Na2ScBiSe2S2 [P2/m], +1.5% biaxial strain in the (001) plane
functional: LAK
onset of the high-absorption region (α ≥ 10/μm): 2.812 eV
power reflection coefficient at 589 nm: 24.98 %
index of refraction n for 589 nm light: 2.999
optical extinction coefficient at a wavelength of 589 nm: 0.000
index of refraction n for 193 nm light: 0.898
optical extinction coefficient at a wavelength of 193 nm: 1.887

Br2 H2 Hf2 O1 Te1 [Pm, No. 6]
functional: evGW0@PBEsol
onset of the high-absorption region (α ≥ 10/μm): 3.061 eV
power reflection coefficient at 589 nm: 20.56 %
index of refraction n for 589 nm light: 2.659
optical extinction coefficient at a wavelength of 589 nm: 0.000
index of refraction n for 193 nm light: 2.537
optical extinction coefficient at a wavelength of 193 nm: 1.667

Al6NP4As [P3m1]
functional: M06-SX
onset of the high-absorption region (α ≥ 10/μm): 4.122 eV
power reflection coefficient at 589 nm: 23.24 %
index of refraction n for 589 nm light: 2.861
optical extinction coefficient at a wavelength of 589 nm: 0.047
index of refraction n for 193 nm light: 2.152
optical extinction coefficient at a wavelength of 193 nm: 2.981

Ba1 Nb2 O6 [Pmma, No. 51]
functional: DFT-r2SCAN
onset of the high-absorption region (α ≥ 10/μm): 3.295 eV
power reflection coefficient at 589 nm: 17.72 %
index of refraction n for 589 nm light: 2.454
optical extinction coefficient at a wavelength of 589 nm: 0.000
index of refraction n for 193 nm light: 1.619
optical extinction coefficient at a wavelength of 193 nm: 0.921

YInCl6 [C2]
functional: r2SCAN+D3(BJ)
onset of the high-absorption region (α ≥ 10/μm): 4.606 eV
power reflection coefficient at 589 nm: 9.100 %
index of refraction n for 589 nm light: 1.864
optical extinction coefficient at a wavelength of 589 nm: 0.000
index of refraction n for 193 nm light: 2.256
optical extinction coefficient at a wavelength of 193 nm: 0.645

Ca3 Ga2 O6 [I4/mmm, No. 139], uniaxially strained by -2% along [100]
functional: TASK
onset of the high-absorption region (α ≥ 10/μm): 6.050 eV
power reflection coefficient at 589 nm: 8.149 %
index of refraction n for 589 nm light: 1.799
optical extinction coefficient at a wavelength of 589 nm: 0.000
index of refraction n for 193 nm light: 2.067
optical extinction coefficient at a wavelength of 193 nm: 0.182

Al1 Ga1 Te3 [Cmc21, No. 36]
functional: r2SCAN+D3(BJ)
onset of the high-absorption region (α ≥ 10/μm): 2.182 eV
power reflection coefficient at 589 nm: 35.30 %
index of refraction n for 589 nm light: 3.887
optical extinction coefficient at a wavelength of 589 nm: 0.382
index of refraction n for 193 nm light: 1.466
optical extinction coefficient at a wavelength of 193 nm: 2.537

Se2 Si1 [Ibam, No. 72], at 4 GPa
functional: HSE06+D3
onset of the high-absorption region (α ≥ 10/μm): 3.851 eV
power reflection coefficient at 589 nm: 19.32 %
index of refraction n for 589 nm light: 2.569
optical extinction coefficient at a wavelength of 589 nm: 0.000
index of refraction n for 193 nm light: 2.953
optical extinction coefficient at a wavelength of 193 nm: 1.634

Br6 Ca1 Ti1 [R-3, No. 148]
functional: LC-ωPBE
onset of the high-absorption region (α ≥ 10/μm): 7.389 eV
power reflection coefficient at 589 nm: 8.941 %
index of refraction n for 589 nm light: 1.853
optical extinction coefficient at a wavelength of 589 nm: 0.000
index of refraction n for 193 nm light: 2.226
optical extinction coefficient at a wavelength of 193 nm: 0.000

Ag1 As4 B1 C4 [P-43m, No. 215]
functional: DFT-HSE06
onset of the high-absorption region (α ≥ 10/μm): 3.667 eV
power reflection coefficient at 589 nm: 12.76 %
index of refraction n for 589 nm light: 2.111
optical extinction coefficient at a wavelength of 589 nm: 0.000
index of refraction n for 193 nm light: 1.620
optical extinction coefficient at a wavelength of 193 nm: 0.979

Mg2 O6 Ti1 Zr1 [R3, No. 146], (11-20)-plane biaxial strain: +1%
functional: DFT-r2SCAN
onset of the high-absorption region (α ≥ 10/μm): 4.198 eV
power reflection coefficient at 589 nm: 13.93 %
index of refraction n for 589 nm light: 2.191
optical extinction coefficient at a wavelength of 589 nm: 0.000
index of refraction n for 193 nm light: 2.299
optical extinction coefficient at a wavelength of 193 nm: 1.111

O4 Ru1 [C2/c, No. 15], at 1.5 GPa
functional: GW (G₀W₀@r2SCAN)
onset of the high-absorption region (α ≥ 10/μm): 5.283 eV
power reflection coefficient at 589 nm: 14.79 %
index of refraction n for 589 nm light: 2.250
optical extinction coefficient at a wavelength of 589 nm: 0.000
index of refraction n for 193 nm light: 1.830
optical extinction coefficient at a wavelength of 193 nm: 2.399

In3PAsSb [Pm], -3.6% uniaxial strain along [100], other dimensions held
functional: DFT-r2SCAN
onset of the high-absorption region (α ≥ 10/μm): 1.853 eV
power reflection coefficient at 589 nm: 37.65 %
index of refraction n for 589 nm light: 3.992
index of refraction n for 193 nm light: 1.098
optical extinction coefficient at a wavelength of 193 nm: 2.423

β-GeTe
functional: rev-vdW-DF2
onset of the high-absorption region (α ≥ 10/μm): 0.642 eV
power reflection coefficient at 589 nm: 82.45 %
index of refraction n for 589 nm light: 2.543
optical extinction coefficient at a wavelength of 589 nm: 6.738
index of refraction n for 193 nm light: 1.857
optical extinction coefficient at a wavelength of 193 nm: 2.187
experiment: GeTe (distorted rock-salt, R3m): refractive index = 6 (electronic part, low-frequency (long-wavelength) limit)

Mg1 O3 V1 [Cmcm, No. 63], (010)-plane biaxial strain: -3%
functional: DSH
onset of the high-absorption region (α ≥ 10/μm): 7.416 eV
power reflection coefficient at 589 nm: 5.767 %
index of refraction n for 589 nm light: 1.632
optical extinction coefficient at a wavelength of 589 nm: 0.000
index of refraction n for 193 nm light: 1.803
optical extinction coefficient at a wavelength of 193 nm: 0.000

Be1 Hg3 S4 [P-43m, No. 215], at 1 GPa
functional: rSCAN
onset of the high-absorption region (α ≥ 10/μm): 2.383 eV
power reflection coefficient at 589 nm: 26.17 %
index of refraction n for 589 nm light: 3.051
optical extinction coefficient at a wavelength of 589 nm: 0.346
index of refraction n for 193 nm light: 2.303
optical extinction coefficient at a wavelength of 193 nm: 1.513

Cs3 F1 H2 [Cmcm, No. 63]
functional: DFT-PBEsol
onset of the high-absorption region (α ≥ 10/μm): 3.459 eV
power reflection coefficient at 589 nm: 9.994 %
index of refraction n for 589 nm light: 1.925
optical extinction coefficient at a wavelength of 589 nm: 0.000
index of refraction n for 193 nm light: 1.697
optical extinction coefficient at a wavelength of 193 nm: 0.654

TlTaF6 [R-3m]
functional: DFT-PBEsol
onset of the high-absorption region (α ≥ 10/μm): 5.785 eV
power reflection coefficient at 589 nm: 6.220 %
index of refraction n for 589 nm light: 1.665
optical extinction coefficient at a wavelength of 589 nm: 0.000
index of refraction n for 193 nm light: 2.339
optical extinction coefficient at a wavelength of 193 nm: 0.208

Hf1 Mo4 O16 Zr1 [C2, No. 5], (001)-plane biaxial strain: -0.5%
functional: DFT-PBEsol
onset of the high-absorption region (α ≥ 10/μm): 3.337 eV
power reflection coefficient at 589 nm: 19.82 %
index of refraction n for 589 nm light: 2.604
optical extinction coefficient at a wavelength of 589 nm: 0.000
index of refraction n for 193 nm light: 2.153
optical extinction coefficient at a wavelength of 193 nm: 1.219

Al2 Bi1 La1 O6 [P-3m1, No. 164], using the LaYAl2O6 cell parameters
functional: DFT-r2SCAN
onset of the high-absorption region (α ≥ 10/μm): 4.393 eV
power reflection coefficient at 589 nm: 13.36 %
index of refraction n for 589 nm light: 2.152
optical extinction coefficient at a wavelength of 589 nm: 0.000
index of refraction n for 193 nm light: 2.396
optical extinction coefficient at a wavelength of 193 nm: 0.694

Cu2 S4 Sn1 Zn1 [Pmn21, No. 31], at 8 GPa
functional: DFT-r2SCAN
onset of the high-absorption region (α ≥ 10/μm): 2.265 eV
power reflection coefficient at 589 nm: 26.12 %
index of refraction n for 589 nm light: 3.036
optical extinction coefficient at a wavelength of 589 nm: 0.385
index of refraction n for 193 nm light: 2.499
optical extinction coefficient at a wavelength of 193 nm: 1.732
experiment: Cu2 S4 Sn1 Zn1 (I-4) at ambient pressure: refractive index = 2.694 (at 1549.8 nm, 300 K, spectroscopic ellipsometry)

Al5 As1 In2 Sb6 [R3m, No. 160]
functional: DFT-HSE06
onset of the high-absorption region (α ≥ 10/μm): 2.366 eV
power reflection coefficient at 589 nm: 34.94 %
index of refraction n for 589 nm light: 3.882
optical extinction coefficient at a wavelength of 589 nm: 0.182
index of refraction n for 193 nm light: 0.977
optical extinction coefficient at a wavelength of 193 nm: 2.458

tetragonal SrSnO3 [I4/mcm]
functional: r2SCAN+D3(BJ)
onset of the high-absorption region (α ≥ 10/μm): 4.218 eV
power reflection coefficient at 589 nm: 11.26 %
index of refraction n for 589 nm light: 2.010
optical extinction coefficient at a wavelength of 589 nm: 0.000
index of refraction n for 193 nm light: 2.305
optical extinction coefficient at a wavelength of 193 nm: 0.318

CuGaO2 [Pna21], -0.8% uniaxial strain along [001]
functional: mBEEF
onset of the high-absorption region (α ≥ 10/μm): 2.341 eV
power reflection coefficient at 589 nm: 15.79 %
index of refraction n for 589 nm light: 2.230
optical extinction coefficient at a wavelength of 589 nm: 0.400
index of refraction n for 193 nm light: 1.876
optical extinction coefficient at a wavelength of 193 nm: 0.696

Fr2 H4 Ni1 [I4/mmm, No. 139]
functional: DFT-r2SCAN
onset of the high-absorption region (α ≥ 10/μm): 4.168 eV
power reflection coefficient at 589 nm: 10.17 %
index of refraction n for 589 nm light: 1.902
optical extinction coefficient at a wavelength of 589 nm: 0.219
index of refraction n for 193 nm light: 1.778
optical extinction coefficient at a wavelength of 193 nm: 0.558

Nb1 O6 Pb2 Sc1 [C2/m, No. 12]
functional: DFT-r2SCAN
onset of the high-absorption region (α ≥ 10/μm): 3.671 eV
power reflection coefficient at 589 nm: 20.92 %
index of refraction n for 589 nm light: 2.686
optical extinction coefficient at a wavelength of 589 nm: 0.000
index of refraction n for 193 nm light: 2.414
optical extinction coefficient at a wavelength of 193 nm: 1.724

Hf2SnS4Se2 [P3m1]
functional: TASK
onset of the high-absorption region (α ≥ 10/μm): 2.698 eV
power reflection coefficient at 589 nm: 24.59 %
index of refraction n for 589 nm light: 2.968
optical extinction coefficient at a wavelength of 589 nm: 0.011
index of refraction n for 193 nm light: 2.465
optical extinction coefficient at a wavelength of 193 nm: 1.741

trirutile ZnTa2O6, (100)-plane biaxial strain: +0.5%
functional: B3PW91
onset of the high-absorption region (α ≥ 10/μm): 5.215 eV
power reflection coefficient at 589 nm: 13.83 %
index of refraction n for 589 nm light: 2.184
optical extinction coefficient at a wavelength of 589 nm: 0.000
index of refraction n for 193 nm light: 2.894
optical extinction coefficient at a wavelength of 193 nm: 1.409

Cu1 Nb1 O3 [P21/c, No. 14], (001)-plane biaxial strain: -1%
functional: HLE16
onset of the high-absorption region (α ≥ 10/μm): 1.537 eV
power reflection coefficient at 589 nm: 32.23 %
index of refraction n for 589 nm light: 3.019
optical extinction coefficient at a wavelength of 589 nm: 1.291
index of refraction n for 193 nm light: 1.342
optical extinction coefficient at a wavelength of 193 nm: 1.258

La3 Mg2 O8 Y1 [Amm2, No. 38]
functional: TASK
onset of the high-absorption region (α ≥ 10/μm): 5.979 eV
power reflection coefficient at 589 nm: 10.91 %
index of refraction n for 589 nm light: 1.986
optical extinction coefficient at a wavelength of 589 nm: 0.000
index of refraction n for 193 nm light: 2.712
optical extinction coefficient at a wavelength of 193 nm: 0.553

I1 Ni1 O6 Rb1 [P312, No. 149], at 6 GPa
functional: DFT-r2SCAN
onset of the high-absorption region (α ≥ 10/μm): 2.062 eV
power reflection coefficient at 589 nm: 27.94 %
index of refraction n for 589 nm light: 3.124

In1 N5 Sc3 Y1 [Imm2, No. 44]
functional: evGW0@PBEsol
onset of the high-absorption region (α ≥ 10/μm): 2.691 eV
power reflection coefficient at 589 nm: 26.66 %
index of refraction n for 589 nm light: 3.135
optical extinction coefficient at a wavelength of 589 nm: 0.022
index of refraction n for 193 nm light: 2.558
optical extinction coefficient at a wavelength of 193 nm: 1.555